First-principles data

[TPSS] ZrTiV4Si12 (P2, No. 3): DOS within ~0.4 eV of E_F = 0.357 states/eV per atom
[GGA-PBEsol] W6AlSiC4 (P-6m2, No. 187), ε_[1-100] = +1%, uniaxial: DOS within ~0.4 eV of E_F = 0.599 states/eV per atom, elastic strain energy = 1.089 meV/atom, uniaxial stress (tension positive) = 2.964 GPa
[SCAN] W2Al5N7 (P-6m2, No. 187), lattice parameters set to W2Mo5N7 values: DOS within ~0.4 eV of E_F = 0.094 states/eV per atom
[GGA-PBEsol] TiNb5C5 (Cm, No. 8): DOS within ~0.4 eV of E_F = 0.295 states/eV per atom
[GGA-PBE] ReMoO5 (Cc): DOS within ~0.4 eV of E_F = 0.367 states/eV per atom
[revPBE] TaNbW2 (P2/m, No. 10): DOS within ~0.4 eV of E_F = 0.729 states/eV per atom
[r2SCAN+rVV10] Pt2Se3Te (P-3m1, No. 164): DOS within ~0.4 eV of E_F = 0.278 states/eV per atom
[optB88-vdW] V3CB2 (Amm2, No. 38): DOS within ~0.4 eV of E_F = 0.619 states/eV per atom
[r2SCAN+rVV10] TaNbMoP3 (Amm2, No. 38), ε_[100] = +2%, uniaxial: DOS within ~0.4 eV of E_F = 0.353 states/eV per atom
[LAK] Ruddlesden–Popper Sr3V2O7 (remark: doubtful): DOS within ~0.4 eV of E_F = 0.280 states/eV per atom, spin polarization near E_F = 99.10 %
[PBE+D3(BJ)] Ta2WMoS8 (Cm, No. 8), +3% shear, axes [010] and [100]: DOS within ~0.4 eV of E_F = 0.413 states/eV per atom, elastic strain energy = 0.845 meV/atom, shear stress σ_s = 0.475 GPa
[GGA-PBEsol] In3Cu5O4 (Pm, No. 6), at a pressure of 8 GPa: DOS within ~0.4 eV of E_F = 0.216 states/eV per atom